Calculated properties

1. monoclinic HfO2 (P21/c), Sc on Hf's site next to a vacancy of O, charge 0, spin 1/2, on the O site with 3 Hf at a mean 2.08 Å, about C1 symmetry, nucleus: Hf with 6 O at 2.04 to 2.22 Å, 3.43 Å from the atom with the most spin: PBEsol on HSE06 geometries (remark: hardly checked against measurements for such a metal; the orbital term is left out, and may be large; the isotropic part lacks core polarization) isotropic hyperfine coupling constant of ¹⁷⁷Hf 88.9 MHz, dipolar ¹⁷⁷Hf hyperfine coupling constant T (A∥ = a_iso + 2T) 9.90 MHz